Simulation summary

According to DFT-PBEsol, Zr2InSn (space group P4/mmm) (remark: doubtful) has an intraband plasma energy for polarisation parallel to the c axis of 3.760 eV. According to PET-MAD-S 1.6 (machine-learned potential), PbVZr (space group I4/mmm, tetragonal) (remark: without LO-TO splitting) has a highest optical phonon frequency at Γ of 251 1/cm. According to DFT-r2SCAN, AgLi$_{2}$NaO$_{4}$Zr (space group Cm, monoclinic) has a ΔH$_{f}$ of -2.2 eV/atom. At the DFT-PBEsol level, PdSi$_{2}$ (space group Fm-3m, cubic) shows a DOS near E$_{F}$ (about ±0.2 eV) of 0.316 states/eV per atom and an average v$_{F}$ of 7.750 10⁵ m/s. According to SOGGA11, CdZr$_{5}$ (space group Cmmm, orthorhombic) has an atomic volume of 23 Å³ per atom. According to r2SCAN+D3(BJ), BaB2GeO6 (space group R-3) (+0.75% uniaxial strain along [0001]) has an atomic volume of 12 Å³ per atom. According to DFT-PBEsol, D022 Ni$_{3}$W has an atomic volume of 12 Å³ per atom. At the MACE-MPA-0 (machine-learned potential) level, AgLiPd$_{6}$Pt$_{4}$ (space group I4/mmm, tetragonal) shows a bulk modulus B of 151 GPa. According to OFR2, Se$_{2}$TeZn$_{3}$ (space group Imm2, orthorhombic) has a ΔH$_{f}$ of -0.7 eV/atom. According to DFT-PBEsol, AlPS$_{2}$SeTe (space group P1, triclinic) has a ΔH$_{f}$ of -0.4 eV/atom. At the PET-MAD-S 1.6 (machine-learned potential) level, Cs2TeI6 (space group Fm-3m) shows an atomic volume of 46 Å³ per atom. According to DFT (LDA), Sr2Mg2SeS3 (space group Pmm2) has a theoretical bandgap energy of 1.8 eV.